Computed values

La2Pt8Sn (space group Amm2) | DFT (r2SCAN) | electron occupation of the 5s subshell per tin atom: 1.3 | mean energy of the filled tin 5s states measured from the Fermi level: -8.44 eV | electron occupation of the 5p subshell per tin atom: 2.7 | mean energy of the filled tin 5p states measured from the Fermi level: -3.78 eV
Ag3 Au4 (space group Immm) | DFT (r2SCAN) | calculated E_gap with SO coupling: 0.00 eV
Ca4 Ga2 Ge5 (space group P2/m) | DFT (r2SCAN) | imaginary part of the interband dielectric function at 0.5 eV: 40 | imaginary part of the interband dielectric function at 0.75 eV: 24 | imaginary part of the interband dielectric function at 1 eV: 17 | imaginary part of the interband dielectric function at 1.25 eV: 21 | imaginary part of the interband dielectric function at 1.5 eV: 20 | imaginary part of the interband dielectric function at 2 eV: 17
CoZrSbO6 (space group P42nm) | hybrid DFT (HSE06) | calculated band gap: 2.70 eV
Er1 Li1 S1 Se1 (space group R3m) | DFT (r2SCAN) | closest Er–S contact distance: 2.71 Å | closest Li–S contact distance: 2.78 Å | closest Li–Se contact distance: 2.78 Å
Au1 Sb1 Se3 (space group C2/m) | r2SCAN+rVV10 | electron mass parallel to the b-axis: 0.48 mₑ | electron m* at 3° relative to the c axis: 0.58 mₑ | effective mass of electrons at an angle of 3° to the normal of the (100) plane: 1.4 mₑ
Ca2PtCu (space group P21/m) | DFT (r2SCAN) | closest Pt–Cu contact distance: 2.54 Å | closest Ca–Cu contact distance: 2.97 Å
Br6 K1 Pb1 V1 (space group P-31c) | r2SCAN+U+rVV10 | V-site V_zz: 6.99 ×10²¹ V/m² | V quadrupolar asymmetry parameter η_Q: 0.00 | magnitude of C_Q(V): 8.79 MHz | V NQR frequency ν_NQR (highest line): 1.88 MHz | Br-site V_zz: -17.2 ×10²¹ V/m² | Br quadrupolar asymmetry parameter η_Q: 0.87